DFT results

When double perovskite lanthanum cobalt manganese oxide (No. 14) (at 600 kelvin) is calculated with r²SCAN+U, the frequency below which heat is carried (50%) is 53 cm-1 and the frequency below which heat is carried (90%) is 254 cm-1. We ran r²SCAN on trigonal palladium(II) metaarsenate (No. 162) (at 600 kelvin) and found that its frequency below which heat is carried (50%) is 91 cm-1 and its frequency below which heat is carried (90%) is 263 cm-1.